insertion reaction IrH(CO)$_{4}$ + SiF$_{2}$ → Ir(SiHF$_{2}$)(CO)$_{4}$ in the gas phase; ωB97X-D3(BJ); d(Ir-H) for the reacting bond of reactant 1 1.62 Å; MBO of the reacting Ir–H bond in reactant 1 0.76; Hirshfeld charge of Ir in the first reactant -0.02 e